| Crystal | Symmetry | Theory | Formation energy [eV per atom] |
|---|---|---|---|
| NiPdZn10 | Imm2, #44 | r2SCAN+rVV10 | -0.18 |
| Mg2Hg2SeTe3 | Pm, #6 | r2SCAN | -0.65 |